At the DFT (PBEsol) level, Ti2W10Al3Cu [Fmm2] ((001) biaxial strain, ε_∥ = +4.5%, ε_⊥ = 0) shows a N(E) within ~0.4 eV of E_F of 0.834 states/eV per atom, a strain energy of 100.5 meV per atom and a ⟨σ_∥⟩ (tension positive) of 21.20 GPa.
At the SOGGA level, W7Co6 [R-3m] shows a N(E) within ~0.4 eV of E_F of 0.905 states/eV per atom.
At the DFT (PBEsol) level, UCo2Ni2In [C222_1] shows a N(E) within ~0.4 eV of E_F of 1.156 states/eV per atom and an energy relative to the ordered Imm2 structure of -5.293 meV per atom.
According to DFT (PBEsol), Nb4CoP [P4/mcc] has a N(E) within ~0.4 eV of E_F of 0.889 states/eV per atom.
At the DFT (PBEsol) level, Ge5Si5C4 [R3m] (under 6 GPa pressure) shows a N(E) within ~0.4 eV of E_F of 0.235 states/eV per atom.
At the r2SCAN meta-GGA level, C14 TiCr2 [P63/mmc] (-2.25% biaxial strain in the (10-10) plane) shows a N(E) within ~0.4 eV of E_F of 0.659 states/eV per atom and a ⟨σ_∥⟩ (tension positive) of -8.333 GPa.
According to rev-vdW-DF2, Ti2V2SSe7 [P3m1] has a N(E) within ~0.4 eV of E_F of 0.485 states/eV per atom, a spin polarization near the Fermi level of -15.38 % and a largest local magnetic moment (spin contribution) of 0.913 Bohr magnetons.
At the rev-vdW-DF2 level, Hf3SnSe8 [R-3m] shows a N(E) within ~0.4 eV of E_F of 0.225 states/eV per atom.
At the HSE06 hybrid DFT level, CaGd3Cd12 [P-6m2] shows a N(E) within ~0.4 eV of E_F of 0.425 states/eV per atom, a spin polarization near the Fermi level of -9.61 % and a largest local magnetic moment (spin contribution) of 7.302 Bohr magnetons.
At the DFT-LDA level, Hf3CN2 [C2/m] shows a N(E) within ~0.4 eV of E_F of 0.264 states/eV per atom.
At the DFT (PBEsol) level, V2CrCo9 [P4/mmm] shows a N(E) within ~0.4 eV of E_F of 1.076 states/eV per atom, an arithmetic mean of the Voigt and Reuss shear moduli of 174.7 GPa, a modulus of elasticity (Hill average) of 435.0 GPa, an elastic constant C11 of 446.3 GPa, an elastic constant C12 of 203.6 GPa and an elastic constant C13 of 203.1 GPa.
According to vdW-DF-cx, La4BiSe2S [Fmmm] has a N(E) within ~0.4 eV of E_F of 0.568 states/eV per atom.
According to DFT (PBEsol), Hf3Ta5N8 [Amm2] has a N(E) within ~0.4 eV of E_F of 0.323 states/eV per atom, an arithmetic mean of the Voigt and Reuss shear moduli of 194.5 GPa, a modulus of elasticity (Hill average) of 487.1 GPa, a Poisson's ratio (Voigt–Reuss–Hill average) of 0.252, a longitudinal sound velocity v_l (polycrystalline) of 6.263 km s⁻¹ and a transverse sound velocity v_t of the polycrystalline aggregate of 3.604 km s⁻¹.
According to HSE06 hybrid DFT, Sn3CGe2 [P-4m2] has a N(E) within ~0.4 eV of E_F of 0.074 states/eV per atom.
At the DFT (PBEsol) level, La4In5Se13 [Pbam] (constrained to the La4In5S13 lattice) shows a N(E) within ~0.4 eV of E_F of 0.156 states/eV per atom, an arithmetic mean of the Voigt and Reuss shear moduli of 20.70 GPa, a modulus of elasticity (Hill average) of 58.24 GPa, a Poisson's ratio (Voigt–Reuss–Hill average) of 0.406, a longitudinal sound velocity v_l (polycrystalline) of 4.311 km s⁻¹ and a transverse sound velocity v_t of the polycrystalline aggregate of 1.711 km s⁻¹.
At the LDA (VWN) level, Fe9Al2In [P-3m1] shows a N(E) within ~0.4 eV of E_F of 0.813 states/eV per atom, a spin polarization near the Fermi level of -28.73 % and a largest local magnetic moment (spin contribution) of 2.300 Bohr magnetons.
According to r2SCAN+rVV10, Ge2Se3 [Pnma] (constrained to the Ge2S3 lattice) has a N(E) within ~0.4 eV of E_F of 0.158 states/eV per atom.
According to r2SCAN meta-GGA, Fe2Mn [C2/m] has a N(E) within ~0.4 eV of E_F of 0.865 states/eV per atom and a largest local magnetic moment (spin contribution) of 2.279 Bohr magnetons.
According to rev-vdW-DF2, URuB4 [Cmmm] (under uniaxial strain of +2% in the [001] direction) has a N(E) within ~0.4 eV of E_F of 0.991 states/eV per atom.
At the BLYP level, Ca2LuNi7P3 [I-4m2] shows a N(E) within ~0.4 eV of E_F of 0.484 states/eV per atom.
At the HSE06 hybrid DFT level, Hf2CoIn [P4/mmm] (AFM, alternating (100) planes) shows a N(E) within ~0.4 eV of E_F of 0.566 states/eV per atom and a largest local magnetic moment (spin contribution) of 1.684 Bohr magnetons.
At the r2SCAN+rVV10 level, TiSn3S2Se4Te2 [P3m1] (constrained to the TiMo3S2Se4Te2 lattice) shows a N(E) within ~0.4 eV of E_F of 0.580 states/eV per atom.
At the HSE06 hybrid DFT level, Fe2NiPtGe8 [Immm] shows a N(E) within ~0.4 eV of E_F of 0.156 states/eV per atom, a spin polarization near the Fermi level of 38.15 % and a largest local magnetic moment (spin contribution) of 1.562 Bohr magnetons.
According to vdW-DF-cx, Ca3Ta2O3S4 [P6_3] (remark: doubtful: the average over energy may be far from the value at the Fermi level itself, and can even change the other way) has a N(E) within ~0.4 eV of E_F of 0.272 states/eV per atom.